Simulation summary

Ta3WCN3 (Pm) by v2-sregTM -> electronic density of states near the Fermi level (within about 0.2 eV) 0.054 states/eV per atom